Computed values

formula; space group; case; functional; remark; result
Li3Ag2Cu; #38; -2% biaxial strain in the (001) plane; MACE-MPA-0 (machine-learned potential); -; mean atomic volume 15.5 Å3/atom
Ta3SBr7; #8; -3% uniaxial strain along [010]; rev-vdW-DF2; -; "median optical transition energy 4.316 eV; energy difference ΔE with respect to the unstrained lattice 7.623 meV/atom; stress along the uniaxial loading direction (positive for tension) -3.267 GPa"
TaMo5W3; #44; -; r2SCAN; -; "unit-cell parameter a 3.173 Å; lattice parameter b 9.529 Å; cell length c 9.532 Å; crystallographic density D_x 13.97 g/cm³; mean nearest-neighbor separation 2.727 Å"
FrRb2TaTe4; P-42c; P222 order with 33% unlike pairs; r2SCAN; -; "hole effective mass (harmonic mean over directions) 0.996 m_e; energy relative to the ordered I-42m structure 4.974 meV/atom"
TiMnRhGe; #216; -; PBEsol; without LO-TO splitting; maximum zone-center phonon frequency (no LO-TO splitting) 261 cm-1
PuGe2; #191; -; HSE06; "not the ground state; doubtful: the cell isn't fully relaxed"; lowest zone-center optical phonon frequency (negative if imaginary) 67.56 cm-1
CaZrNb2O8; I-4m2; -; DD-r2SCANH; -; "strong-absorption onset (α = 10 μm⁻¹) 6.611 eV; optical reflectance for 589 nm light 10.63 %; refractive index at a wavelength of 589 nm 1.968; extinction coefficient at 589 nm 0.000; refractive index at a wavelength of 193 nm 2.608; extinction coefficient at 193 nm 0.078"
orthorhombic CaVO3; Pnma; -; SOGGA; -; magnetic moment 0.06 Bohr magnetons per atom
Lu3AlO6; #36; +2.4% biaxial strain in the (100) plane; PET-OMAD-S (machine-learned potential); -; "energy difference ΔE with respect to the unstrained lattice 8.305 meV/atom; avg. in-plane stress (+ = tension) 4.457 GPa"
KCdInCl6; #149; on the lattice of RbCdInCl6; r2SCAN; -; "G_H 6.16 GPa; VRH-averaged elastic modulus E 15.85 GPa; elastic stiffness c11 32.50 GPa; elastic stiffness c12 15.26 GPa; elastic stiffness c13 6.71 GPa"
CaCu2Ga; #166; -; MACE-MPA-0 (machine-learned potential); -; mean atomic volume 19.6 Å3/atom
C18H10Cl2; #2; at 4 GPa; LDA; -; hole effective mass (harmonic mean over directions) 1.942 m_e
ZnYAlSeTe3; P1; -; PBEsol; doubtful; hole effective mass (harmonic mean over directions) 0.910 m_e
Fe5Sn; #12; no spin; PBEsol; -; "D(E) averaged from about 0.2 eV below to about 0.2 eV above E_F 1.571 states/eV per atom; energy difference E − E(FM start) 176.8 meV per Fe atom"
YTaN2O; #69; -; MACE-MPA-0 (machine-learned potential); -; mean atomic volume 12.6 Å3/atom
ordered Mg0.4Cd0.6S; #119; -; HSE06; -; "elastic stiffness c33 71.92 GPa; elastic stiffness c44 28.89 GPa; Poisson's ratio (Voigt–Reuss–Hill average) 0.351; aggregate compressional wave velocity V_P 4.785 km s⁻¹; v_t (polycrystal) 2.292 km s⁻¹; Debye temperature from elastic constants 264.8 K"